{"compound": "Fe2CoRuSb8", "space_group": "P2/m", "method": "r²SCAN", "local magnetic moment on Co [μB]": 0.76}
{"compound": "CoYAsH", "space_group": "P4/nmm", "method": "r²SCAN", "local magnetic moment on Co [μB]": 0.84}
{"compound": "UHg2TlF6", "space_group": "Fm-3m", "method": "r2SCAN+U", "local magnetic moment on U [μB]": 0.88}
{"compound": "Ir3Co", "space_group": "Pmm2", "method": "r²SCAN", "local magnetic moment on Co [μB]": 2.17}
{"compound": "BeCo2", "space_group": "I4/mmm", "method": "r²SCAN", "local magnetic moment on Co [μB]": 1.54, "local magnetic moment on Be [μB]": -0.09}
{"compound": "murdochite-type MnNi6O8", "method": "r2SCAN+U", "local magnetic moment on Mn [μB]": 2.66}
{"compound": "Cr2Zr", "space_group": "Cmcm", "method": "r²SCAN", "local magnetic moment on Zr [μB]": -0.05}
{"compound": "PtHgAsO6", "space_group": "P-31c", "method": "r²SCAN", "local magnetic moment on Hg [μB]": 0.04, "local magnetic moment on Pt [μB]": 0.25, "local magnetic moment on O [μB]": 0.10}
{"compound": "MnNiBi2O6", "space_group": "P2_1/c", "method": "r2SCAN+U", "local magnetic moment on Ni [μB]": 1.66, "local magnetic moment on Mn [μB]": 2.73}
{"compound": "Fe8HfSc3", "space_group": "R3m", "method": "r²SCAN", "local magnetic moment on Hf [μB]": -0.75}
{"compound": "Pd2Mg3Ca", "space_group": "P6/mmm", "method": "r²SCAN", "local magnetic moment on Ca [μB]": 0.07, "local magnetic moment on Pd [μB]": 0.05}
{"compound": "BiSnTi4", "space_group": "C2/m", "method": "r²SCAN", "local magnetic moment on Bi [μB]": -0.03}
{"compound": "IrAg2O4", "space_group": "C2/m", "method": "r²SCAN", "local magnetic moment on Ir [μB]": 0.32}
{"compound": "PaRb4O5", "space_group": "I4", "method": "r²SCAN", "local magnetic moment on Pa [μB]": 0.07}
{"compound": "Li4BaYb2As4", "space_group": "Immm", "method": "r²SCAN", "local magnetic moment on Yb [μB]": 0.22}
{"compound": "FeNiB", "space_group": "Ima2", "method": "r²SCAN", "local magnetic moment on Fe [μB]": 2.48, "local magnetic moment on Ni [μB]": 0.44, "local magnetic moment on B [μB]": -0.10}
{"compound": "Cu2TlNa2Cl6", "space_group": "P-1", "method": "r2SCAN+rVV10", "local magnetic moment on Cu [μB]": 0.34}
{"compound": "IrCoLa6", "space_group": "R-3", "method": "r²SCAN", "local magnetic moment on Co [μB]": -0.14}
{"compound": "PtNi4Y", "space_group": "F-43m", "method": "r²SCAN", "local magnetic moment on Y [μB]": -0.08, "local magnetic moment on Ni [μB]": 0.56, "local magnetic moment on Pt [μB]": 0.18}
{"compound": "HfMnLi4O6", "space_group": "C2", "method": "r2SCAN+U", "local magnetic moment on Mn [μB]": 2.63}
{"compound": "Eu3Lu2Sb3O14", "space_group": "R-3m", "method": "r²SCAN", "local magnetic moment on Eu [μB]": 6.42}
{"compound": "Eu2ZnO2BrCl", "space_group": "I4mm", "method": "r²SCAN", "local magnetic moment on O [μB]": -0.04}
{"compound": "RbSn(SO4)2", "space_group": "P-3", "method": "r²SCAN", "local magnetic moment on Sn [μB]": 0.23}
{"compound": "Rh2TiP12", "space_group": "C2/c", "method": "r²SCAN", "local magnetic moment on Ti [μB]": 0.38}